Within DFT-PBEsol, the sodium zinc tin selenide Na₂ZnSnSe₄ (No. 121) is found to have a V/N of 23.4 Å³/atom.
Within SevenNet-0 (machine-learned potential), AsO₈SbSrZr (No. 8) is found to have a V/N of 16.5 Å³/atom.
Within PET-OMat-S (machine-learned potential), intermetallic PtPd₂Cu₉ (No. 123) (-3% [100] uniaxial strain) is found to have a V/N of 12.7 Å³/atom.
Within PET-OMat-S (machine-learned potential), NiPrRhSbSn (No. 129) is found to have a bulk modulus K of 105 GPa.
Within PBEsol+DMFT, intermetallic Hf₃FeRh₂ (No. 123) (under biaxial strain of +1.2% in the (001) plane) is found to have a largest long-lived d-shell local moment in the paramagnetic state of 0.738 μB, a maximum equal-time d-shell moment of 1.807 μB and a quasiparticle mass renormalization of 1.537.
intermetallic Mn₂NiSn₃ (No. 65) was studied in DFT-r2SCAN, where its V/N equals 19.5 Å³/atom.
Within revM11, 3R-InSe (+2% [11̄00] uniaxial strain) is found to have a calculated band gap Eg of 4.85 eV. When unstrained InSe (γ, R3m) is measured, the band gap is 1.29 eV.
Ge (No. 96) (under biaxial strain of +3% in the (100) plane) was studied in DFT-HSE06, where its calculated smallest direct gap equals 0.744 eV, its median ħω of optical transitions equals 2.760 eV, its strain energy per atom equals 15.47 meV atom⁻¹ and its average in-plane stress (tensile positive) equals 3.981 GPa.
C10H12P2 (P-1) was studied in r2SCAN+D3(BJ), where its V/N equals 10.3 Å³/atom.
GeMg₆O₈ (No. 225) was studied in WC, where its average electron effective mass equals 0.36 mₑ.
Within DFT-r2SCAN, Cl₆RaSi (No. 148) is found to have an enthalpy of formation of -1.81 eV/atom.
Within DFT-r2SCAN, the titanium vanadium oxide TiVO₄ (No. 109) is found to have a magnetic moment of 0.17 μ_B/atom.